crystal & case & theory & remark & result \\
\hline
Hf(NMe2)4 adsorbed on chlorinated monoclinic HfO2(-111), with 2.3 terminal Cl and 6.9 bridging Cl per nm² & coverage 0.76 per nm², intact & HSE06-D3//r²SCAN+rVV10 & not checked against measurements & E_ads (negative for stable adsorption) -0.90 eV \\
CF4 at the mono-H-terminated Si(110) surface, one H per topmost Si & coverage 0.80 × 10¹⁴ cm⁻², molecular state & ωB97M-V//r²SCAN+rVV10 & not checked against measurements & E_ads (negative for stable adsorption) -0.15 eV \\
Si(nPr)(OMe)3 adsorbed on amorphous SiO2 with 4.1 OH per nm² & coverage 0.69 × 10¹⁴ cm⁻², molecular state & HSE06-D3//r²SCAN+rVV10 & the same calculation in r2SCAN+rVV10 missed its lab check; one small patch, and a learned potential made the glass; the surface is metastable, as it has a lower form & E_ads (negative for stable adsorption) -1.54 eV \\
Si(nPr)Cl3 adsorbed on hydroxylated α-Al2O3(0001), with 15.3 bridging OH per nm² & coverage 0.73 per nm², intact & ωB97M-V//r²SCAN+rVV10 & not checked against measurements & E_ads (negative for stable adsorption) -0.77 eV \\
TiBr4 adsorbed on Ru(0001), with a quarter layer of O in hcp hollows (2×2) & coverage 0.99 per nm², intact & r²SCAN+rVV10 & not checked against measurements; partly dissociated, with a bond stretched by over 18%; at best metastable, as a reacted form is lower in r2SCAN+rVV10; a bond of the surface opens & E_ads (negative for stable adsorption) -3.43 eV \\
BCl3 adsorbed on β-Si3N4(0001) with 6.0 OH and 6.0 NH per nm² & coverage 0.67 per nm², intact & ωB97M-V//r²SCAN+rVV10 & not checked against measurements; the surface is metastable, as it has a lower form; a bond of the surface opens & E_ads (negative for stable adsorption) -1.19 eV \\
CO adsorbed on the Mo(110) surface precovered with 6.2 × 10^14 O atoms/cm² & surface cell area 1.12 nm² & optB88-vdW//rev-vdW-DF2 & the same calculation in rev-vdW-DF2 missed its lab check on clean surfaces & adsorption energy (negative values indicate binding) -1.63 eV; adsorption energy penalty vs. the clean surface (positive = weaker binding) 0.28 eV \\
atomic Br adsorbed on hydroxylated anatase TiO2(001), with 4.7 terminal OH per nm² & coverage of 0.78 × 10¹⁴ cm⁻² & rev-vdW-DF2//r²SCAN+rVV10 & not checked against measurements; the real surface's reconstruction is left out & E_ads (negative for stable adsorption) -0.58 eV; adsorption energy referenced to half a gas-phase Br2 molecule 0.66 eV \\